Task: estimate the r2SCAN meta-GGA result for Hf2CN in C2/m.
Answer: N(E) within ~0.2 eV of EF 0.207 states/eV per atom

Task: estimate the HSE06 hybrid DFT result for TiVRh in #13 (pressure: 20 GPa).
Answer: N(E) within ~0.4 eV of EF 0.595 states/eV per atom